## CuI(110) facet, reaction Cu(PMe3)* + I* → Cu vacancy + CuI(PMe3)(g) at a top Cu atom (originally bonded to 3 I), cell area 1.52 nm²
rev-vdW-DF2//r2SCAN+rVV10 results
remark: not checked against measurements; includes a rearrangement of the surface; the vacancy's form may be peculiar to r2SCAN+rVV10
desorption energy of the etch product: 2.21 eV

## GaF3 (01-12) with one GaF3 unit added, reaction GaI* + 2 F* → GaF2I(g) at the added Ga atom (originally bonded to 6 F), cell area 2.01 nm²
r2SCAN+rVV10 results
remark: not checked against measurements
desorption energy of the etch product: 2.83 eV

## BaF2(111) facet, reaction Ba(NH3)2* + 2 F* → Ba vacancy + BaF2(NH3)2(g) at a top Ba atom (originally bonded to 7 F), cell area 1.48 nm²
HSE06-D3(BJ)//r2SCAN+rVV10 results
remark: not checked against measurements
desorption energy of the etch product: 5.40 eV

## F-covered monoclinic HfO2(-111), 18.3 F atoms/nm², reaction Hf(hfac)3* + F* → Hf vacancy + HfF(hfac)3(g) at a top Hf atom (originally bonded to 6 F; already out on the surface, 6.3 Å from its lattice site), reconstructed surface, 1.31 nm² cell
ωB97M-V//r2SCAN+rVV10 results
remark: not checked against measurements; crowded by its periodic images; the surface has many rebuilt forms, and lower ones may exist; the surface is metastable, as it has a lower form
desorption energy of the etch product: 3.16 eV

## NiCl2(10-14) with one added NiCl2 unit, reaction Ni(OCH3)2* → Ni(OCH3)2(g) at the added Ni atom (originally bonded to 4 Cl), 1.44 nm² cell
ωB97M-V//r2SCAN+rVV10 results
remark: not checked against measurements
desorption energy of the etch product: 2.50 eV

## fluorinated β-Ga2O3 (010) surface with an F coverage of 11.6 nm⁻², reaction Ga(NH2)* + 2 F* → Ga vacancy + GaF2(NH2)(g) at a top Ga atom (originally bonded to 3 F and 2 O), cell area 1.37 nm²
RPBE//r2SCAN+rVV10 results
remark: not checked against measurements; the surface is metastable, as it has a lower form
desorption energy of the etch product: 2.88 eV

## HfF4(100) facet, reaction Hf(NH2)2* + 2 F* → Hf vacancy + HfF2(NH2)2(g) at a top Hf atom (originally bonded to 6 F), cell area 1.52 nm²
rev-vdW-DF2//r2SCAN+rVV10 results
remark: not checked against measurements
desorption energy of the etch product: 3.46 eV

## MnCl2(10-14) facet, reaction Mn(N2H4)2* + 2 Cl* → Mn vacancy + MnCl2(N2H4)2(g) at a top Mn atom (originally bonded to 5 Cl), cell area 1.58 nm²
r2SCAN+rVV10 results
remark: not checked against measurements
desorption energy of the etch product: 3.12 eV

## HfF4(-111) facet, reaction Hf(Me2amd)* + 3 F* → Hf vacancy + HfF3(Me2amd)(g) (Me2amd = N,N'-dimethylacetamidinate) at a top Hf atom (originally bonded to 6 F), cell area 1.78 nm²
ωB97M-V//r2SCAN+rVV10 results
remark: not checked against measurements
desorption energy of the etch product: 3.73 eV

## LaCl3(10-10), reaction La(Me2amd)3* → La vacancy + La(Me2amd)3(g) (Me2amd = N,N'-dimethylacetamidinate) at a top La atom (originally bonded to 8 Cl), 1.96 nm² cell
ωB97M-V//r2SCAN+rVV10 results
remark: not checked against measurements; a state may be metastable
desorption energy of the etch product: 4.64 eV

## fluorinated α-Al2O3(0001) with 10.2 F/nm², reaction Al(SCH3)2* + F* → Al vacancy + AlF(SCH3)2(g) at a top Al atom (originally bonded to 3 F and 3 O), reconstructed surface, 1.37 nm² cell
rev-vdW-DF2//r2SCAN+rVV10 results
remark: not checked against measurements; the surface has many rebuilt forms, and lower ones may exist
desorption energy of the etch product: 5.02 eV

## β-ZrF4(100) with one added ZrF4 unit, reaction Zr(CF3COO)2* + 2 F* → ZrF2(CF3COO)2(g) at the added Zr atom (originally bonded to 6 F), 1.54 nm² cell
ωB97M-V//r2SCAN+rVV10 results
remark: not checked against measurements
desorption energy of the etch product: 3.55 eV